DFT (r2SCAN) run on KLaPt2S6 [C2/m] finished: calculated density = 4.64 g/cm^3, atomisation energy per atom = 4.43 eV per atom
DFT (r2SCAN) run on P4S5I2 [P1] finished: calculated density = 2.41 g/cm^3, formation energy with respect to competing phases = 86 meV/atom, atomisation energy per atom = 2.91 eV per atom
DFT (r2SCAN) run on Al2S3 [R-3c] finished: calculated density = 2.89 g/cm^3, atomisation energy per atom = 4.42 eV per atom; vs measured: density = 2.36 g/cm³ (γ); Al2S3 (P61): cohesive energy = 4.59 eV per atom (heats of formation)
DFT-PBE run on ZrBi [P63/mmc] finished: calculated density = 9.02 g/cm^3, formation energy with respect to competing phases = 92 meV/atom, atomisation energy per atom = 4.67 eV per atom, DOS at E_F = 0.68 per eV per atom
DFT (r2SCAN) run on orthorhombic Mg13TlPb5 [Pmmm] finished: calculated density = 5.28 g/cm^3, formation energy with respect to competing phases = 32 meV/atom, atomisation energy per atom = 2.14 eV per atom, DOS at E_F = 0.14 per eV per atom
DFT (r2SCAN) run on tetragonal BaCd2CoO5 [I4/mcm] finished: calculated density = 6.80 g/cm^3, formation energy with respect to competing phases = 194 meV/atom, atomisation energy per atom = 4.07 eV per atom
DFT (r2SCAN) run on hexagonal YMn3CoB [P6/mmm] finished: calculated density = 6.32 g/cm^3, atomisation energy per atom = 4.30 eV per atom, DOS at E_F = 0.61 per eV per atom
DFT (r2SCAN) run on trigonal Mo5RuH5 [P3m1] finished: calculated density = 9.65 g/cm^3, atomisation energy per atom = 4.18 eV per atom, DOS at E_F = 0.48 per eV per atom
DFT (r2SCAN) run on wolframite-type magnesium tungstate finished: calculated density = 6.89 g/cm^3, formation energy with respect to competing phases = -116 meV/atom, atomisation energy per atom = 6.16 eV per atom; vs measured: density = 6.89 g/cm³
DFT (r2SCAN) run on orthorhombic potassium cuprate(III) [Cmcm] finished: calculated density = 3.24 g/cm^3, formation energy with respect to competing phases = -95 meV/atom, atomisation energy per atom = 3.77 eV per atom
DFT (r2SCAN) run on rhombohedral TbScS3 [R32] finished: calculated density = 4.26 g/cm^3, formation energy with respect to competing phases = 52 meV/atom
DFT (r2SCAN) run on orthorhombic Na3H2(BH4) [Cmc21] finished: calculated density = 1.14 g/cm^3, atomisation energy per atom = 2.66 eV per atom
DFT-PBE run on InTaS2 [P-6m2] finished: calculated density = 6.95 g/cm^3, formation energy with respect to competing phases = -14 meV/atom, atomisation energy per atom = 5.03 eV per atom, DOS at E_F = 0.37 per eV per atom
r2SCAN+U run on NiTc2O6 [P42/mnm] finished: calculated density = 6.14 g/cm^3, formation energy with respect to competing phases = -3 meV/atom, DOS at E_F = 0.11 per eV per atom
DFT-PBE run on tetragonal La2InGe2 [P4/mbm] finished: calculated density = 6.69 g/cm^3, formation energy with respect to competing phases = -34 meV/atom, atomisation energy per atom = 4.42 eV per atom, DOS at E_F = 0.52 per eV per atom
DFT-PBE run on orthorhombic AuTe2I [Pmma] finished: calculated density = 7.43 g/cm^3, formation energy with respect to competing phases = 18 meV/atom, atomisation energy per atom = 2.40 eV per atom, DOS at E_F = 0.11 per eV per atom